Simulation summary

zirconium manganese oxide Zr3MnO (Pm-3m), -1% [110] uniaxial strain
functional: PBEsol+U
electronic density of states near the Fermi level (within about 0.2 eV): 0.954 states/eV per atom
spin polarization near the Fermi level: -33.35 %
max. atomic spin moment m_s: 4.282 μB

SrCaPI (R3m)
functional: PET-OMAD-S (machine-learned potential)
bulk modulus K: 31 GPa

barium silver bismuth selenide BaAgBiSe3 (P21/m)
functional: PBEsol
bulk modulus K: 40 GPa

Sr2GeO4 (P21/m)
functional: SevenNet-l3i5 (machine-learned potential)
volume per atom: 16 Å³ per atom